First-principles data

Compound & Space group & System & Theory & Remark & Result \\
\hline
CdSc$_2$Ag & P4/mmm & on the lattice of CdY2Ag & HSE06 & - & lowest optical phonon at the zone centre (negative if imaginary) 51.61 cm⁻¹ \\
CrFeB2 & Amm2 & - & HSE06 & - & net moment 0.94 μB per atom \\
SrCuP & F-43m & - & PBEsol & - & hole mass (harmonic mean over directions) 0.269 m_e \\
Ga$_3$AlN$_2$P$_2$ & Cmm2 & - & MGGAC & doubtful: the gap is so narrow that the bands may be inverted & hole mass (harmonic mean over directions) 0.406 m_e \\
Ga2S2Te & Cc & -1.5% uniaxial strain along [100] & HSE06 & - & lattice constant a 11.46 Å; lattice constant b 7.122 Å; lattice constant c 7.476 Å; density 4.211 g/cm³; longest distance from S to its first shell of neighbours 2.359 Å; mean transverse strain 0.263 % \\
La$_2$NiCuC & P4/mmm & - & r2SCAN+rVV10 & - & density of states within about 0.2 eV of the Fermi level 0.785 states/eV per atom \\
In$_2$ScAlO$_6$ & R-3 & - & r2SCAN+rVV10 & - & hole mass (harmonic mean over directions) 2.166 m_e \\
TiSi2O6 & P-31m & - & PBEsol & - & energy of formation -2.86 eV per atom \\